Calculations on NbCo2Si in Fm-3m, no. 225 with r²SCAN yield a density of states within about 0.2 eV of the Fermi level of 0.346 states/eV per atom, a mean Fermi velocity of 4.390 10⁵ m/s, a spin polarisation near the Fermi level of 77.09 % and a largest spin moment on one atom of 1.396 μB.